With DFT (PBE), we obtain for a TaNbCN(112̄0) slab in No. 160 (9.5 Å thick film) a surface energy γ of 2.6 J/m².

With r2SCAN+rVV10, we obtain for an ordered Mg₀.₂Zn₀.₈S(100) slab in No. 82 (12.8 Å thick film) (remark: doubtful: it includes the strain energy of another functional's geometry) a surface energy γ of 1.2 J/m².